First-principles data

| formula | symmetry | system | method | remark | result |
|---|---|---|---|---|---|
| AsTa | I41md | under +3.6% shear between [110] and [001] | DFT-HSE06 | - | strain energy Es 6.050 meV per atom; stress in shear 3.380 GPa |
| Cd2ZnS2Te | P3m1 | +1.5% uniaxial strain along [1-100] | DFT (LDA) | - | strain energy Es 0.745 meV per atom; axial stress under uniaxial loading (tensile positive) 0.755 GPa |
| Hg5ZnS2Te4 | P3m1 | +2% uniaxial strain along [1-100] | PET-OMat-S (machine-learned potential) | - | strain energy Es 1.657 meV per atom; axial stress under uniaxial loading (tensile positive) 0.797 GPa |
| BrI2NbO | C2/m | biaxially strained by +0.5% in the (010) plane | MACE-MPA-0+D3(BJ) (machine-learned potential) | - | strain energy Es 0.148 meV per atom; mean in-plane normal stress in the tension-positive convention 0.150 GPa |
| Cr2Ir | Cmcm | biaxially strained by -1.5% in the (001) plane | DFT-r2SCAN | - | strain energy Es 6.323 meV per atom; mean in-plane normal stress in the tension-positive convention -5.236 GPa |
| SeSn2Te | - | two-dimensional structure, ε_biax = -1.2% in plane | DFT-PBEsol | - | strain energy Es 3.147 meV per atom; mean in-plane 2D stress (positive = tensile) -1.671 N/m |
| Al2N5Sc2Y | C2/m | biaxially strained by -0.5% in the (001) plane | PET-OMat-S (machine-learned potential) | - | strain energy Es 0.783 meV per atom; mean in-plane normal stress in the tension-positive convention -2.275 GPa |
| Pb4Se3SnTe2 | R3m | biaxially strained by +0.75% in the (11-20) plane | PET-OMat-S (machine-learned potential) | doubtful: the cells may differ in a second way, such as a distortion that only some of them made, so their differences needn't come from the stated change | strain energy Es 0.038 meV per atom; mean in-plane normal stress in the tension-positive convention 0.284 GPa |
| AgF12Sb2 | P-1 | (001) plane strained biaxially by +1.6%, remaining dimensions unchanged | rVV10 | - | strain energy Es 0.880 meV per atom; mean in-plane normal stress in the tension-positive convention 0.630 GPa |
| MoS2Se2Te2W2 | P3m1 | biaxially strained by -3% in the (0001) plane | rev-vdW-DF2 | - | strain energy Es 28.45 meV per atom; mean in-plane normal stress in the tension-positive convention -7.257 GPa |
| Li2MgS6Y3 | C2/m | under +2.25% shear between [001] and [010] | PET-MAD-S 1.6 (machine-learned potential) | - | strain energy Es 1.094 meV per atom; stress in shear 0.798 GPa |
| Ga8S3Se4Te | P3m1 | biaxially strained by -2.4% in the (0001) plane | rev-vdW-DF2 | - | strain energy Es 10.82 meV per atom; mean in-plane normal stress in the tension-positive convention -2.963 GPa |
| MoRu6Co | Cmm2 | +1.6% uniaxial strain along [010], other dimensions held | MACE-MPA-0 (machine-learned potential) | - | strain energy Es 6.231 meV per atom; axial stress under uniaxial loading (tensile positive) 8.841 GPa |
| CaCu3PdZn2 | Fmm2 | +0.8% biaxial strain in the (001) plane | SevenNet-0 (machine-learned potential) | - | strain energy Es 0.740 meV per atom; mean in-plane normal stress in the tension-positive convention 0.920 GPa |
| Co6FeGa3 | P21/m | under uniaxial strain of +1.5% in the [100] direction | MACE-MPA-0 (machine-learned potential) | - | strain energy Es 1.677 meV per atom; axial stress under uniaxial loading (tensile positive) 2.999 GPa |
| Al5Mn2Mo | I4/mmm | -4.5% strain along the [100] axis, no transverse cell relaxation | DFT-HSE06 | doubtful | strain energy Es 20.19 meV per atom; axial stress under uniaxial loading (tensile positive) -9.889 GPa |